Q: What does r²SCAN give for a vacancy of O next to a vacancy of Si in HfSiO4 in I41/amd (charge -2, atom: Hf with 8 O at 1.99 to 2.69 Å, 2.6 Å from the defect)?
A: The ground-state q_Bader(Hf) is 2.69 e and the Bader charge difference Δq of Hf (defective minus pristine crystal) is -0.05 e.

Task: estimate the HSE06+rVV10 on r2SCAN+rVV10 geometries result for one Na atom on free-standing monolayer 1H-MoS2 with one S vacancy in the upper face, at 2% biaxial tension (where it lands from above, in a periodic sheet of 80 atoms).
Answer: energy of the highest occupied state referenced to the atom-side vacuum level -5.53 eV and ε_LUMO relative to E_vac on the atom's side -4.31 eV

Q: What does r2SCAN+rVV10 give for the reaction [C2H3O2]* + Ti(NMe2)4 → NMe2* + [C2H3O2]Ti(NMe2)3 (Ti(NMe2)4 = tetrakis(dimethylamido)titanium) at a full inhibitor layer of acetic acid (bound by AcOH + OH* → C2H3O2* + H2O; 3.4 per nm²), less one molecule per cell, on OH-terminated amorphous SiO2 (4.1 OH nm⁻²) (1.45 nm² periodic slab model) (remark: an unconfirmed saddle; one patch of a glass that a learned potential made; the slab has a lower form)?
A: The Ti–O distance of the forming or breaking bond in the activated complex is 3.32 Å, the N–Si distance of the forming or breaking bond in the activated complex is 2.55 Å, the Ti–N distance of the forming or breaking bond in the activated complex is 2.02 Å and the O–Si distance of the forming or breaking bond in the activated complex is 1.71 Å.

Task: estimate the scalar-relativistic CCSD(T) result for a two-atom system of uncharged Mn and Co in free space (lowest-energy state found, with respect to the isolated atoms) (remark: not checked against measurements).
Answer: interaction energy at a separation of 0.25 Å 7366.4 eV, interaction energy at a separation of 0.3 Å 4736.8 eV, interaction energy at a separation of 0.35 Å 3217.4 eV, interaction energy at a separation of 0.4 Å 2284.4 eV, interaction energy at a separation of 0.45 Å 1600.0 eV and interaction energy at a separation of 0.5 Å 1112.1 eV

Task: estimate the rev-vdW-DF2//r2SCAN+rVV10 result for the removal of one surface atom as H2O(g) on hydroxylated α-Al2O3(0001), with 15.3 bridging OH per nm², after adsorbing 4.4 HCl per nm² (1.37 nm² cell) (remark: not checked against measurements; an upper bound).
Answer: removal energy at the easiest site found, with any ligands taken from the surface 1.26 eV

Task: estimate the PBEsol + transition-state theory with r2SCAN vibrations result for the palladium vacancy on the palladium-terminated (11-20) face of Pd2Si in the Fe2P structure (ideal bulk truncation, energetically most favorable termination) (remark: the same calculation in r2SCAN missed its lab check on pure metals' adatoms; the vibrations may not be converged with the k-points; this ideal face wouldn't be stable in equilibrium; the crystal distorts easily, so it may depend on the cell; may be far off, as the crystal is nearly unstable).
Answer: log10 D_defect (cm²/s) at 300 °C, ∥ [001] -16.0

Q: What does optB88-vdW//rev-vdW-DF2 give for O elimination from cyclo[CH(O)CHCHCHCHCH]* to give C6H6* and O* on the (110) facet of Mo (remark: not checked against measurements)?
A: The reaction energy with each species adsorbed separately is -1.91 eV.

Q: What does r²SCAN give for missing O atom with H added, near the boundary of amorphous Al2O3 on amorphous InGaZnO4 (2.0 Å deep in a-Al2O3, measured from interface 2) (remark: one site in one model; a lower structure may be missing; the passivant doesn't stay bonded at the defect; includes a wider rearrangement of the stack; not checked against measurements)?
A: The detachment energy of hydrogen as a free atom, with the charge state staying at +2 is 1.22 eV.

Q: What does ωB97X-D3(BJ) give for the reaction CpNi(C3H5)(g) + SiH2Cl2(g) → CpNiH(g) + SiHCl2CH2CHCH2(g)?
A: The new Ni–H bond length in the first product is 1.54 Å, the Ni–H Mayer bond order in the first product (new bond) is 0.97, the q_Hirshfeld(Ni) in product 1 is 0.21 e, the length of the newly formed Si–C bond in the second product is 1.86 Å, the Mayer bond order (MBO) of the newly formed Si–C bond in the second product is 1.08 and the Hirshfeld charge on Si in the second product is 0.36 e.

Q: What does G₀W₀@r2SCAN + r2SCAN relaxation energies give for Y_{Si} in alpha-Si3N4 (Wyckoff position 6c, coordinated by 4 N at an average distance of 1.74 Å) (remark: a charge may not be stable; an unsure finite-size correction; the carriers may be the host's own; less sure for a partly filled d or f shell; the host's gap may be too narrow; not converged with the cell's size; not checked against measurements)?
A: The ε(3+/2+) − Ev is 0.24 eV.

Task: estimate the r2SCAN+rVV10 result for zinc-blende-type AlN alloyed with Mg and Si at cation fractions of 12.5% and 12.5%, respectively (stress-free, Al36Mg6Si6N48 SQS supercell, one configuration).
Answer: cell volume per cation 20.93 Å3

Q: What does r2SCAN+rVV10//rev-vdW-DF2 give for the reaction Al(N(CH3)2)(CH3)* → Al(N(CH3)2)* + CH3* on Al-terminated γ-TiAl(110) (remark: this method puts whole depositions too far uphill; the slab's lower magnetic state isn't used)?
A: The reaction energy with each species adsorbed separately is 0.97 eV.

Task: estimate the PBEsol result for two layers of pseudomorphic Au on Ru(0001) (remark: the added element's arrangement is assumed).
Answer: vacuum work function 5.36 eV

Task: estimate the r²SCAN result for cleavage along a (111) plane doped with Co at Al sites in cubic Al in Fm-3m (3.63 Co atoms/nm² (1 per 4 primitive surface cells), charge-neutral supercell, cleaved between atomic layers 2.30 Å apart) (remark: this method missed its lab check).
Answer: change in relaxed cleavage energy per cobalt atom (energy of segregation from the crystal to the cleaved surface, negative means embrittlement) 0.26 eV and change in relaxed work of separation ΔW_sep/W_sep,0 relative to the pure crystal 7.9 %

Task: estimate the LDA result for rutile TiO2 ((101) film, in-plane strain 50% of that for full clamping to SnO2, space group P1) (remark: not checked against measurements; its symmetry isn't settled).
Answer: total-energy difference (strained minus stress-free cell) 39.4 meV per formula unit, average in-plane stress (tensile positive) 8.0 GPa, in-plane misfit strain from the basal lattice constant (tensile positive) 1.90 % and in-plane misfit strain from the c lattice constant (tensile positive) 4.67 %

Q: What does PBE0-D3(BJ) on r2SCAN+rVV10 geometries give for one CH4 molecule in amorphous Si28B24N54C8H10 cell representing SiBCN with 8 at.% H (remark: not checked against measurements; the glass is a bond-switching model; for the intact gas, which may also react with the glass; in some cells counted from a lower form of the glass)?
A: The solution energy at the most stable site (relative to the free gas, negative if bound, median of 5 cells) is -0.41 eV.

Q: What does scalar-relativistic Hartree-Fock give for an isolated pair of neutral Na and Rb atoms (lowest electronic state found, spin-unrestricted) (remark: unlike r2SCAN's)?
A: The net number of unpaired electrons at 0.3 Å is 2, the net number of unpaired electrons at 0.35 Å is 2, the net number of unpaired electrons at 0.4 Å is 2, the net number of unpaired electrons at 0.45 Å is 2, the net number of unpaired electrons at 0.5 Å is 2 and the net number of unpaired electrons at 0.6 Å is 2.

Q: What does HSE06 on r2SCAN geometries give for an O atom (neighbours Ga at 1.88 Å (which has 4 O), Zn at 2.09 Å (5 O), In at 2.21 Å (4 O), In at 2.36 Å (5 O); 3.15 Å from the defect) at an O vacancy (charge +1; the missing O was bonded to 2 In and 1 Zn; nearest metals In at 1.9 Å, In at 1.9 Å, Zn at 2.9 Å, Zn at 3.4 Å and Ga at 3.6 Å) in amorphous InGaZnO4 (remark: a learned potential made the glass; this form is never the stable one in HSE06)?
A: The Ns↑ − Ns↓ in the atom's PAW sphere is 0.009 electrons and the p-electron spin moment of the atom within its PAW sphere is 0.089 electrons.

Q: What does RPBE//rev-vdW-DF2 give for *BH2Cl → *BHCl + *H over Ir(111) (remark: not checked against measurements)?
A: The reaction energy with each species adsorbed separately is -0.01 eV.

Task: estimate the r²SCAN result for Cl on O's site next to interstitial O in monoclinic ZrO2 in P21/c (in its lowest form at each charge) (remark: not checked against measurements).
Answer: ε(1+/1-) − Ev 1.34 eV, linear pressure coefficient of ε(+1/-1) − E_VBM 14 meV/GPa and pressure derivative of the (+1/-1) level depth below the conduction-band minimum -13 meV/GPa

Task: estimate the CCSD(T)//ωB97X-D3(BJ) result for the gas-phase dissociation TaOF3 → TaOF2 + F (remark: not checked against measurements).
Answer: dissociation energy at 0 K 6.52 eV

Q: What does scalar-relativistic Hartree-Fock give for a two-atom system of uncharged Cl and La in free space (lowest-energy state found, with respect to the isolated atoms) (remark: not checked against measurements)?
A: The interaction energy at a separation of 2 Å is 0.014 eV and the interaction energy at a separation of 2.2 Å is -2.669 eV.

Q: What does r²SCAN give for the fcc Ir(111) / 4 atomic planes of Mo2N (fcc metal with ordered N in half of its octahedral holes)(001) / fcc Ir(111) junction (listed from the bottom up, matched at 17:6:17 surface cells, strained by up to 2.1%, each crystal's close-packed rows turned from the last one's by 4° then 4°, the two leads aligned) (remark: this method missed its lab check; an idealized interface; a layer is distorted or partly rebuilt; a lower structure may exist)?
A: The adhesion strength as work of adhesion, Mo2N to overlying Ir is 4.13 J/m^2.

Task: estimate the rev-vdW-DF2 on r2SCAN+rVV10 geometries result for the reaction B-N + HF → B-F + H-N of one molecule with one B-N bond in amorphous sp²-bonded BN (at one 1.46 Å bond picked as typical, with the attacked B bonded to 3 N, and the leaving N to 3 B at angles of 121° and 129° to the bond) (remark: not checked against measurements; the glass is a bond-switching model).
Answer: initial-state energy (molecule next to the bond) referenced to the free gas and the bare glass -0.44 eV

Q: What does r²SCAN give for Mo_{Hf} in monoclinic HfO2 in P2_1/c (charge +2, atom: Hf with 7 O at 2.03 to 2.22 Å, 4.0 Å from the defect)?
A: The ground-state q_Bader(Hf) is 2.67 e and the Bader charge difference Δq of Hf (defective minus pristine crystal) is 0.02 e.

Task: estimate the HSE06 result for P diffusing interstitially in wurtzite BeO in P6_3mc (path: the lowest for long-range travel, charge -1) (remark: a rival form or path lies close; not checked against measurements).
Answer: minimum eigenvalue of ΔPij = Pij(saddle) − ⟨Pij(ground state)⟩, averaged over orientations, P being the elastic dipole tensor (positive for expansion) -10.8 eV, intermediate principal value of the saddle-point elastic dipole tensor relative to the orientation-averaged ground state (positive = expansive) 1.8 eV and largest eigenvalue of ΔPij = Pij(saddle) − ⟨Pij(ground state)⟩ averaged over orientations (positive for lattice expansion) 12.8 eV

Task: estimate the HSE06 result for Ru_{i} in GaP.
Answer: nearest-neighbour Ru–Ga distance, charge state +2 2.54 Å, nearest-neighbour Ru–Ga distance, charge state +1 2.50 Å, nearest-neighbour Ru–Ga distance, charge state 0 2.48 Å and nearest-neighbour Ru–P distance, charge state -2 2.36 Å

Task: estimate the RPBE on rescaled r2SCAN geometries result for an unsupported 0.74-nm-thick nanosheet with (111) faces, made of cubic NiAl in Pm-3m (9 atomic layers thick, Al-terminated top and bottom, current in the [10-1] direction at 300 K) (remark: not checked against measurements).
Answer: Sharvin conductance per width GSh/W at a Fermi-level offset of -0.2 eV 9.20 G₀/nm, Sharvin conductance per width GSh/W at a Fermi-level offset of -0.1 eV 9.14 G₀/nm, Sharvin conductance per width GSh/W at a Fermi-level offset of +0.1 eV 9.60 G₀/nm and Sharvin conductance per width GSh/W at a Fermi-level offset of +0.2 eV 8.83 G₀/nm

Task: estimate the PBEsol result for polar orthorhombic (Pca21) Hf0.5Zr0.5O2 with Ba on 6.25% of the cation sites and compensating vacancies on 3.12% of the O sites ((111) film at +2% biaxial strain, one quasi-random Hf15Zr15Ba2O62 cell) (remark: not checked against measurements; the polar phase is strongly distorted).
Answer: a 5.277 Å, b lattice parameter 5.080 Å and unit-cell parameter c 5.153 Å

Task: estimate the HSE06 ΔSCF on r2SCAN+rVV10 geometries result for a C atom (in CH3; bonded to 3 H, and to Si of the surface) of reacted ZnMe2 (split into CH3Zn (on Si) and CH3 (on Si)) on bare Si(100), with buckled dimers (p(2×2)) (coverage 0.85 per nm²) (remark: not checked against measurements; other products may be lower).
Answer: core-level C 1s binding-energy shift (relative to C bonded to 3 H and Zn in gaseous ZnMe2) -0.37 eV

Task: estimate the r2SCAN+rVV10 result for the reaction Si-O + NH3 → Si-NH2 + H-O of one molecule with one Si-O bond in a-SiO_x with x = 1.75 (simulation cell: Si40O70) (transition state for one 1.63 Å Si–O bond chosen for a low TS energy, attacked Si bonded to 4 O, leaving O bonded to 2 Si with a bond angle of 140°) (remark: the glass is a bond-switching model).
Answer: imaginary-mode wavenumber with the rest of the host held rigid 508 1/cm, Si(attacked)–O(leaving) distance 2.35 Å, r(Si_attacked–N_molecule) 1.80 Å, separation of the migrating hydrogen from the molecule-derived nitrogen 1.18 Å and r(leaving O···transferred H) 1.31 Å

Task: estimate the optB88-vdW//rev-vdW-DF2 result for W adatoms on a W(110) slab (periodic surface cell of 1.14 square nanometres) (remark: not checked against measurements; lies above a mixture of thinner and denser layers in rev-vdW-DF2).
Answer: average formation energy per adsorbed species at 3.5 per square nanometre, referred to solid tungsten 0.86 eV, average formation energy per adsorbed species at 5.3 per square nanometre, referred to solid tungsten 0.77 eV, average formation energy per adsorbed species at 7.0 per square nanometre, referred to solid tungsten 0.53 eV, average formation energy per adsorbed species at 8.8 per square nanometre, referred to solid tungsten 0.48 eV, average formation energy per adsorbed species at 10.5 per square nanometre, referred to solid tungsten 0.32 eV and average formation energy per adsorbed species at 12.3 per square nanometre, referred to solid tungsten 0.20 eV